Computed values

| Compound | System | Method | Bader charge of the reacting Cu atom at the transition state [e] | Bader charge of the reacting Co atom at the transition state [e] |
|---|---|---|---|---|
| bare Cu(111) | reaction CoCp2 → CoC5H5* + C5H5* (CoCp2 = bis(cyclopentadienyl)cobalt), 0.88 nm² cell | r²SCAN+rVV10 | 0.10 | 0.73 |